| Compound | Space group | Case | Functional | VBM depth below vacuum [eV] |
|---|---|---|---|---|
| MgSnSTe(11-20) slab | R3m, No. 160 | 14.2 Å thick film | DFT (PBE) | 4.48 |
| SnSb2Te4 | R-3m, No. 166 | ultrathin sheet, 2-layer stack | hybrid DFT (HSE06) | 4.83 |
| MgTe (magnesium telluride) | P6_3mc, No. 186 | (10-10) surface plane, 4.0 Å thick film | vdW-DF-cx | 5.58 |
| InGaAl2N4(11-20) slab | P3m1, No. 156 | 6.5 Å thick film | AM05 | 5.41 |